DFT results

C9H11AlO2S [P-1] / r²SCAN+rVV10 / elastic constant (C44): 5.1 GPa / elastic constant (C55): 7.2 GPa / elastic constant (C66): 6.3 GPa / elastic constant (C14): -2.7 GPa / elastic constant (C15): 0.0 GPa / elastic constant (C16): 0.1 GPa
Rb2CdHf3O8 [R3m] / r2SCAN / electrons per atom (filled shells, Rb 4p): 6.0 / band centre from the valence band top (filled shells, Rb 4p): -9.45 eV / electrons per atom (filled shells, Cd 4d): 9.9 / band centre from the valence band top (filled shells, Cd 4d): -6.35 eV / electrons per atom (filled shells, Hf 5d): 1.7 / band centre from the valence band top (filled shells, Hf 5d): -3.03 eV